* tetragonal intermetallic BaCa2Mg (P4/mmm, no. 123): GGA-PBEsol c13 14.83 GPa, c33 24.09 GPa, c44 13.55 GPa, directionally averaged bare plasma frequency 3.079 eV, intraband plasma frequency ωp (E ∥ ab) 3.118 eV, ħω_p,c 2.998 eV